Q: What does r2SCAN give for the (210) double perovskite Ba2DySbO6 surface?
A: The E_surf is 1.4 J/m2.

Task: estimate the DFT (HSE06) result for rhombohedral MnTiO3 (R3c, no. 161) (start: HSE06).
Answer: HSE06 band gap before the G0W0 quasiparticle correction 3.33 eV

Q: What does r2SCAN give for monoclinic Sc4SiTe3 (P2/c, no. 13)?
A: The bulk elastic modulus is 67 GPa.

Q: What does r2SCAN give for tetragonal Ru2Pt3 (I4/mmm, no. 139)?
A: The volume is 15 Å^3/atom.